Calculated properties

When the exchange reaction HfI$_{4}$(g) + AlH$_{3}$(g) → HfHI$_{3}$(g) + AlH$_{2}$I(g) is calculated with collision-limit rate theory on PBE0-D3(BJ)//ωB97X-D3(BJ) (remark: not checked against measurements; no saddle was found, and the real rate may be far lower), the log10 of an upper bound on the rate constant in cm³ molecule⁻¹ s⁻¹ (100 °C, high-pressure limit) is -13.2, the log10 of an upper bound on the rate constant in cm³ molecule⁻¹ s⁻¹ (200 °C, high-pressure limit) is -11.9, the log10 of an upper bound on the rate constant in cm³ molecule⁻¹ s⁻¹ (300 °C, high-pressure limit) is -11.0 and the log10 of an upper bound on the rate constant in cm³ molecule⁻¹ s⁻¹ (400 °C, high-pressure limit) is -10.4.

When the vapor-phase conversion of RhCl(PF₃)₂ to Rh(N(CH₃)₂)(PF₃)₂ by ligand exchange with SiH₃N(CH₃)₂ (byproduct SiH₃Cl) is calculated with collision-limit rate theory on ωB97M-V//ωB97X-D3(BJ) (remark: not checked against measurements; no saddle was found, and the real rate may be far lower), the log10 of an upper bound on the rate constant in cm³ molecule⁻¹ s⁻¹ (100 °C, high-pressure limit) is -15.4, the log10 of an upper bound on the rate constant in cm³ molecule⁻¹ s⁻¹ (200 °C, high-pressure limit) is -14.3, the log10 of an upper bound on the rate constant in cm³ molecule⁻¹ s⁻¹ (300 °C, high-pressure limit) is -13.6 and the log10 of an upper bound on the rate constant in cm³ molecule⁻¹ s⁻¹ (400 °C, high-pressure limit) is -13.2.

We ran collision theory for hard spheres 5 Å across on the gas-phase reaction MoF6 + Si(NH2)3 → MoF5 + SiF(NH2)3 (second reactant: a molecular model of a K centre, which is a threefold Si with an unpaired electron; surface modeled: silicon nitride) (remark: not checked against measurements; no saddle was found, and the real rate may be far lower; the pair has a much lower bound form, so the molecule may stay on the site instead) and found that its log10 of an upper bound on the rate constant in cm³ molecule⁻¹ s⁻¹ (100 °C, high-pressure limit) is -9.5, its log10 of an upper bound on the rate constant in cm³ molecule⁻¹ s⁻¹ (200 °C, high-pressure limit) is -9.5, its log10 of an upper bound on the rate constant in cm³ molecule⁻¹ s⁻¹ (300 °C, high-pressure limit) is -9.4 and its log10 of an upper bound on the rate constant in cm³ molecule⁻¹ s⁻¹ (400 °C, high-pressure limit) is -9.4.

When the gas-phase protolysis Ni(tmeda)Cl2 + N2H4 → Ni(NH2NH)(tmeda)Cl + HCl (tmeda: tetramethylethylenediamine) is calculated with collision-limit rate theory on PW6B95-D3(BJ)//ωB97X-D3(BJ) (remark: the same calculation in ωB97M-V missed its lab check on rates; no saddle was found, and the real rate may be far lower; a ground state's spin is unsure), the log10 of an upper bound on the rate constant in cm³ molecule⁻¹ s⁻¹ (100 °C, high-pressure limit) is -29.6, the log10 of an upper bound on the rate constant in cm³ molecule⁻¹ s⁻¹ (200 °C, high-pressure limit) is -25.5, the log10 of an upper bound on the rate constant in cm³ molecule⁻¹ s⁻¹ (300 °C, high-pressure limit) is -22.8 and the log10 of an upper bound on the rate constant in cm³ molecule⁻¹ s⁻¹ (400 °C, high-pressure limit) is -20.8.

When the gas-phase ligand exchange Ga(C2H5)3 + Al(CH3)3 → Ga(C2H5)2(CH3) + Al(C2H5)(CH3)2 is calculated with collision-limit rate theory on PBE0-D3(BJ)//ωB97X-D3(BJ) (remark: not checked against measurements; no saddle was found, and the real rate may be far lower), the log10 of an upper bound on the rate constant in cm³ molecule⁻¹ s⁻¹ (100 °C, high-pressure limit) is -9.5, the log10 of an upper bound on the rate constant in cm³ molecule⁻¹ s⁻¹ (200 °C, high-pressure limit) is -9.5, the log10 of an upper bound on the rate constant in cm³ molecule⁻¹ s⁻¹ (300 °C, high-pressure limit) is -9.4 and the log10 of an upper bound on the rate constant in cm³ molecule⁻¹ s⁻¹ (400 °C, high-pressure limit) is -9.4.

When the exchange reaction MoO$_{2}$Br$_{2}$(g) + BH$_{3}$(g) → MoH(O)$_{2}$Br(g) + BH$_{2}$Br(g) is calculated with collision-limit rate theory on r2SCAN-D4//ωB97X-D3(BJ) (remark: not checked against measurements; no saddle was found, and the real rate may be far lower), the log10 of an upper bound on the rate constant in cm³ molecule⁻¹ s⁻¹ (100 °C, high-pressure limit) is -15.5, the log10 of an upper bound on the rate constant in cm³ molecule⁻¹ s⁻¹ (200 °C, high-pressure limit) is -13.9, the log10 of an upper bound on the rate constant in cm³ molecule⁻¹ s⁻¹ (300 °C, high-pressure limit) is -12.8 and the log10 of an upper bound on the rate constant in cm³ molecule⁻¹ s⁻¹ (400 °C, high-pressure limit) is -12.1.

When the gas-phase oxidative addition Ir(EtCp) + HI → IrH(EtCp)I is calculated with collision theory for hard spheres 5 Å across (remark: not checked against measurements; no saddle was found, and the real rate may be far lower; needs a change of spin, so may be far slower; may be far slower at low pressure), the log10 of an upper bound on the rate constant in cm³ molecule⁻¹ s⁻¹ (100 °C, singlet path, high-pressure limit) is -9.6, the log10 of an upper bound on the rate constant in cm³ molecule⁻¹ s⁻¹ (200 °C, singlet path, high-pressure limit) is -9.6, the log10 of an upper bound on the rate constant in cm³ molecule⁻¹ s⁻¹ (300 °C, singlet path, high-pressure limit) is -9.5 and the log10 of an upper bound on the rate constant in cm³ molecule⁻¹ s⁻¹ (400 °C, singlet path, high-pressure limit) is -9.5.

We ran collision theory for hard spheres 5 Å across on the gas-phase insertion pathway from MoCl$_{4}$ + SiH$_{2}$ to Mo(SiH$_{2}$Cl)Cl$_{3}$ (remark: not checked against measurements; no saddle was found, and the real rate may be far lower; may be far slower at low pressure) and found that its log10 of an upper bound on the rate constant in cm³ molecule⁻¹ s⁻¹ (100 °C, high-pressure limit) is -9.4, its log10 of an upper bound on the rate constant in cm³ molecule⁻¹ s⁻¹ (200 °C, high-pressure limit) is -9.3, its log10 of an upper bound on the rate constant in cm³ molecule⁻¹ s⁻¹ (300 °C, high-pressure limit) is -9.3 and its log10 of an upper bound on the rate constant in cm³ molecule⁻¹ s⁻¹ (400 °C, high-pressure limit) is -9.2.

We ran collision-limit rate theory on CCSD(T)//ωB97X-D3(BJ) on the exchange reaction ScBr$_{3}$(g) + BH$_{3}$(g) → ScHBr$_{2}$(g) + BH$_{2}$Br(g) (remark: not checked against measurements; no saddle was found, and the real rate may be far lower; the pair may be trapped as a complex) and found that its log10 of an upper bound on the rate constant in cm³ molecule⁻¹ s⁻¹ (100 °C, high-pressure limit) is -27.2, its log10 of an upper bound on the rate constant in cm³ molecule⁻¹ s⁻¹ (200 °C, high-pressure limit) is -23.0, its log10 of an upper bound on the rate constant in cm³ molecule⁻¹ s⁻¹ (300 °C, high-pressure limit) is -20.3 and its log10 of an upper bound on the rate constant in cm³ molecule⁻¹ s⁻¹ (400 °C, high-pressure limit) is -18.3.

When the gas-phase ligand exchange TiI4 + AlCl3 → TiClI3 + AlCl2I is calculated with collision-limit rate theory on r2SCAN-D4//ωB97X-D3(BJ) (remark: not checked against measurements; no saddle was found, and the real rate may be far lower), the log10 of an upper bound on the rate constant in cm³ molecule⁻¹ s⁻¹ (100 °C, high-pressure limit) is -9.7, the log10 of an upper bound on the rate constant in cm³ molecule⁻¹ s⁻¹ (200 °C, high-pressure limit) is -9.7, the log10 of an upper bound on the rate constant in cm³ molecule⁻¹ s⁻¹ (300 °C, high-pressure limit) is -9.6 and the log10 of an upper bound on the rate constant in cm³ molecule⁻¹ s⁻¹ (400 °C, high-pressure limit) is -9.6.

When gas-phase H$_{2}$ oxidative addition to the (acac)Ir fragment giving (acac)IrH$_{2}$ (acac: acetylacetonate) is calculated with collision theory for hard spheres 5 Å across (remark: not checked against measurements; no saddle was found, and the real rate may be far lower; may be far slower at low pressure), the log10 of an upper bound on the rate constant in cm³ molecule⁻¹ s⁻¹ (100 °C, high-pressure limit) is -8.8, the log10 of an upper bound on the rate constant in cm³ molecule⁻¹ s⁻¹ (200 °C, high-pressure limit) is -8.8, the log10 of an upper bound on the rate constant in cm³ molecule⁻¹ s⁻¹ (300 °C, high-pressure limit) is -8.7 and the log10 of an upper bound on the rate constant in cm³ molecule⁻¹ s⁻¹ (400 °C, high-pressure limit) is -8.7.

When the exchange reaction Ta(CH$_{3}$)$_{3}$Cl$_{2}$(g) + Al(CH$_{3}$)$_{3}$(g) → Ta(CH$_{3}$)$_{4}$Cl(g) + Al(CH$_{3}$)$_{2}$Cl(g) is calculated with collision-limit rate theory on PBE0-D3(BJ)//ωB97X-D3(BJ) (remark: not checked against measurements; no saddle was found, and the real rate may be far lower), the log10 of an upper bound on the rate constant in cm³ molecule⁻¹ s⁻¹ (100 °C, high-pressure limit) is -12.0, the log10 of an upper bound on the rate constant in cm³ molecule⁻¹ s⁻¹ (200 °C, high-pressure limit) is -11.2, the log10 of an upper bound on the rate constant in cm³ molecule⁻¹ s⁻¹ (300 °C, high-pressure limit) is -10.6 and the log10 of an upper bound on the rate constant in cm³ molecule⁻¹ s⁻¹ (400 °C, high-pressure limit) is -10.2.

We ran collision-limit rate theory on PW6B95-D3(BJ)//ωB97X-D3(BJ) on the exchange reaction TiF$_{4}$(g) + AlH(CH$_{3}$)$_{2}$(g) → TiHF$_{3}$(g) + Al(CH$_{3}$)$_{2}$F(g) (remark: not checked against measurements; no saddle was found, and the real rate may be far lower) and found that its log10 of an upper bound on the rate constant in cm³ molecule⁻¹ s⁻¹ (100 °C, high-pressure limit) is -9.5, its log10 of an upper bound on the rate constant in cm³ molecule⁻¹ s⁻¹ (200 °C, high-pressure limit) is -9.5, its log10 of an upper bound on the rate constant in cm³ molecule⁻¹ s⁻¹ (300 °C, high-pressure limit) is -9.4 and its log10 of an upper bound on the rate constant in cm³ molecule⁻¹ s⁻¹ (400 °C, high-pressure limit) is -9.4.

When the gas-phase ligand exchange ScCl3 + Zn(C2H5)2 → Sc(C2H5)Cl2 + Zn(C2H5)Cl is calculated with collision-limit rate theory on ωB97M-V//ωB97X-D3(BJ) (remark: not checked against measurements; no saddle was found, and the real rate may be far lower), the log10 of an upper bound on the rate constant in cm³ molecule⁻¹ s⁻¹ (100 °C, high-pressure limit) is -13.6, the log10 of an upper bound on the rate constant in cm³ molecule⁻¹ s⁻¹ (200 °C, high-pressure limit) is -12.6, the log10 of an upper bound on the rate constant in cm³ molecule⁻¹ s⁻¹ (300 °C, high-pressure limit) is -11.9 and the log10 of an upper bound on the rate constant in cm³ molecule⁻¹ s⁻¹ (400 °C, high-pressure limit) is -11.4.

When the exchange reaction MoO$_{2}$Cl$_{2}$(g) + AlI$_{3}$(g) → MoO$_{2}$ClI(g) + AlClI$_{2}$(g) is calculated with collision theory for hard spheres 5 Å across (remark: not checked against measurements; no saddle was found, and the real rate may be far lower), the log10 of an upper bound on the rate constant in cm³ molecule⁻¹ s⁻¹ (100 °C, high-pressure limit) is -9.7, the log10 of an upper bound on the rate constant in cm³ molecule⁻¹ s⁻¹ (200 °C, high-pressure limit) is -9.7, the log10 of an upper bound on the rate constant in cm³ molecule⁻¹ s⁻¹ (300 °C, high-pressure limit) is -9.6 and the log10 of an upper bound on the rate constant in cm³ molecule⁻¹ s⁻¹ (400 °C, high-pressure limit) is -9.6.

We ran collision-limit rate theory on ωB97M-V//ωB97X-D3(BJ) on the gas-phase ligand exchange AlF3 + SiH3N(CH3)2 → Al(N(CH3)2)F2 + SiH3F (remark: not checked against measurements; no saddle was found, and the real rate may be far lower; the pair may be trapped as a complex) and found that its log10 of an upper bound on the rate constant in cm³ molecule⁻¹ s⁻¹ (100 °C, high-pressure limit) is -10.0, its log10 of an upper bound on the rate constant in cm³ molecule⁻¹ s⁻¹ (200 °C, high-pressure limit) is -9.9, its log10 of an upper bound on the rate constant in cm³ molecule⁻¹ s⁻¹ (300 °C, high-pressure limit) is -9.9 and its log10 of an upper bound on the rate constant in cm³ molecule⁻¹ s⁻¹ (400 °C, high-pressure limit) is -9.9.